Task: estimate the r²SCAN result for Ti2Ni4AlGe [P4/mmm].
Answer: net moment 0.00 μB per atom

Q: What does r²SCAN give for MgHfZr4N6 [P-3m1]?
A: The net moment is 0.00 μB per atom.

Task: estimate the r²SCAN+rVV10 result for Rb3NaMg6Sn2O12 [C2/m].
Answer: net moment 0.00 μB per atom

Q: What does HSEsol give for YPaO4 [R-3m]?
A: The net moment is 0.00 μB per atom.

Q: What does r²SCAN give for Al2TeO6 [Pbcn]?
A: The net moment is 0.00 μB per atom.

Task: estimate the r²SCAN result for Pt3Cd7 [Imm2].
Answer: net moment 0.00 μB per atom

Q: What does r²SCAN+rVV10 give for SnSb6 [R-3m]?
A: The net moment is 0.00 μB per atom.

Q: What does r²SCAN give for ThCr2Si2-type SrPd2Sb2?
A: The net moment is 0.00 μB per atom.

Q: What does r²SCAN give for ZrTaCo4 [F-43m]?
A: The net moment is 0.83 μB per atom.

Task: estimate the r²SCAN result for Ti16Ru15Cu [Fm-3m].
Answer: net moment 0.00 μB per atom

Task: estimate the r²SCAN result for Hf4As8O27 [P1].
Answer: net moment 0.00 μB per atom

Task: estimate the r²SCAN result for RbK2PrV2O8 [C2/c] (remark: 4f moments left out).
Answer: net moment 0.00 μB per atom

Task: estimate the r²SCAN result for Mo10As7 [Pm].
Answer: net moment 0.00 μB per atom

Q: What does r²SCAN+rVV10 give for Dy6HgSi2 [Immm] (remark: 4f moments left out)?
A: The net moment is 0.00 μB per atom.

Task: estimate the HSE06 result for Ca3Al4O9 [Cmm2].
Answer: net moment 0.00 μB per atom

Task: estimate the r²SCAN+rVV10 result for TiVSe4 [P2/m].
Answer: net moment 0.20 μB per atom

Q: What does r²SCAN give for Ca2AuC8 [R-3m]?
A: The net moment is 0.00 μB per atom.

Q: What does r²SCAN give for Be13C5N2 [Cm]?
A: The net moment is 0.00 μB per atom.

Task: estimate the r²SCAN result for PdGa5Al3O14 [R3].
Answer: net moment 0.00 μB per atom

Task: estimate the r²SCAN+rVV10 result for K6Ba6In5AlP12 [P21212].
Answer: net moment 0.00 μB per atom

Q: What does r²SCAN give for Na2Si6O13 [P2_1/c]?
A: The net moment is 0.00 μB per atom.

Q: What does HSEsol give for Cs12Ag6Bi5AuCl36 [P-1]?
A: The net moment is 0.00 μB per atom.

Q: What does r²SCAN give for Ni2PtAl3 [Cmmm]?
A: The net moment is 0.00 μB per atom.

Q: What does r²SCAN give for Ge6SiO8 [F-43m]?
A: The net moment is 0.00 μB per atom.